the reaction H2O* + O* → 2 OH* on Si-terminated NbSi2(10-12) precovered with 13.7 O per nm², 1.53 nm² cell
functional: harmonic transition-state theory on RPBE//rev-vdW-DF2
remark: the surface itself rearranges; the layer rearranges into a lower form than its reference; the layer rearranges into a higher form than its reference, and a lower one may exist; the layer has a lower arrangement that the search missed; may include a further rebuilding of the surface; the barrier may be too low, as DFT didn't follow the whole path
log10 of the forward rate constant in s⁻¹ at 200 °C, per site at unit coverages: 13.0
log10 of the forward rate constant in s⁻¹ at 300 °C, per site at unit coverages: 13.0
log10 of the forward rate constant in s⁻¹ at 400 °C, per site at unit coverages: 12.9

reaction Ni(CH2CHCH2)(Cp)* → Ni(cyclo[CCHCHCHCH])(CH2CHCH2)* + H* on Ni-terminated δ-Ni2Si(100) (axes b < a < c) precovered with 13.4 Si per nm², supercell area of 1.05 nm²
functional: harmonic transition-state theory on rev-vdW-DF2
remark: this method missed its lab check on clean surfaces' barriers; the surface itself rearranges; DFT didn't follow the whole path; may be too fast, as any rise to the separated fragments isn't counted
log10 kf(200 °C) in s⁻¹: 2.4
log10 kf(300 °C) in s⁻¹: 4.2
log10 kf(400 °C) in s⁻¹: 5.5
log10 of the reaction probability per gas-surface collision at 300 °C: 0.0